Computed values

According to PBEsol, a 4-atom In cluster on bare GaN(10-10) (unreacted with the surface) (remark: the same calculation in r2SCAN+rVV10 missed its lab check) has an energy of the heaped or upright form less the flat-lying form of 1.03 eV. At the r2SCAN+rVV10 level, Ru adatom on free-standing O-doped 1H-MoTe2 monolayer (one upper-face Te replaced by O) (remark: this method missed its lab check) shows a binding energy at the global-minimum site with respect to the free atom, positive if bound of 4.22 eV, a transition-state energy for penetration relative to the free atom of -2.47 eV, an E_f at the lowest-energy site (μ_Ru = bulk Ru) of 2.45 eV, an E_TS for penetration vs. bulk Ru of 4.21 eV, an energy relative to an adatom on the pristine sheet at its deepest site of -1.52 eV and an energy difference between the penetration transition state and an adatom on the pristine sheet, positive if the transition state is higher of 0.23 eV.